{"formula": "commensurately grown Si0.5Ge0.5 on the (001) surface of silicon", "case": "Ge atom (bonded to 1 Si at 2.42 Å and 2 Ge at 2.45 to 2.60 Å; 2.0 Å from the defect's centre; 4.9 Å into the Si0.5Ge0.5 from the interface) at a Si vacancy (charge 0; 3.5 Å into the Si0.5Ge0.5 from the interface) in a stack", "xc": "PBEsol ΔSCF on HSE06 geometries", "remark": "atoms' shifts narrowly missed their lab check; one small model of the interface", "core-level Ge 2p binding-energy shift (relative to the mean line inside the Si0.5Ge0.5 without the defect) [eV]": -0.16, "initial-state part of the Ge 2p shift (relative to the mean line inside the Si0.5Ge0.5 without the defect) [eV]": 0.09, "final-state (screening) part of the Ge 2p shift (relative to the mean line inside the Si0.5Ge0.5 without the defect) [eV]": -0.25}
{"formula": "hydroxylated (-111) surface of monoclinic HfO2 with 2.3 terminal and 2.3 bridging OH groups per nm²", "case": "F atom (bonded to Ta, and to Hf of the surface; F-Ta 2.19 Å, F-surface Hf 2.10 Å) of intact adsorbed TaF5, coverage 0.76 per nm²", "xc": "r2SCAN+rVV10", "remark": "partly dissociated, with a bond stretched by over 18%; a bond of the surface opens", "height above the adsorbate-free surface's top heavy atom [Å]": 0.0}